We ran DFT (PBEsol) on AgF2H in P63/mmc (remark: without LO-TO splitting) and found that its highest zone-center phonon is 2129 cm-1.